Simulation summary

binary-encounter-Bethe (BEB) theory on Hartree-Fock orbitals with an ωB97M-V threshold run on gaseous Zr(NMe2)(OH)3, name: (dimethylamido)trihydroxozirconium (remark: not checked against measurements; Hartree-Fock's electronic state may differ from DFT's) finished: total electron-impact ionization cross section at the peak = 17.1 Å², electron kinetic energy at the ionisation cross-section peak (E_peak) = 84 eV